DFT results

With r2SCAN+rVV10//rev-vdW-DF2, we obtain for CCHCHCHC(C)CHC(ads) → CCHC(C)CHCHCC(ads) + H(ads) on Ru(0001) at a CO precoverage of 3.9 nm⁻² (lateral cell area: 1.02 nm²) (remark: the same calculation in rev-vdW-DF2 missed its lab check on clean surfaces' barriers; the barrier may be too high, as the path starts above the reactants' lowest state) a forward activation barrier from the adsorbed reactant of 1.61 eV, an Ea of the reverse step, with the products adsorbed apart as the reference of 1.10 eV and a transition-state destabilisation relative to the clean surface, both energies referenced to the gas (positive = less stable) of 0.27 eV. With rev-vdW-DF2, we obtain for HCO(ads) → CO(ads) + H(ads) on NiSi(111) with mixed Ni/Si termination (remark: this method missed its lab check; a much lower path may exist) a forward activation barrier from the adsorbed reactant of 1.47 eV. With optB88-vdW//rev-vdW-DF2, we obtain for the reaction CCCC* → 2 C2* on Al-terminated Al3Ta(110) (remark: the same calculation in rev-vdW-DF2 missed its lab check) a forward activation barrier from the adsorbed reactant of 0.69 eV. With r2SCAN+rVV10//rev-vdW-DF2, we obtain for Al(CH2CHCH2)I(ads) → Al(CH2CHCH2)(ads) + I(ads) on NiAl(110) with mixed Al/Ni termination (remark: the same calculation in rev-vdW-DF2 missed its lab check; only an estimate, as no saddle converged) a forward activation barrier from the adsorbed reactant of 0.11 eV.